Simulation summary

Task: estimate the GGA-PBE result for Co₂NiSi₆ (P3̄m1) (-2.4% (0001) biaxial strain).
Answer: DOS near EF (about ±0.2 eV) 0.255 states/eV per atom and ⟨σ∥⟩ (tension positive) -7.612 GPa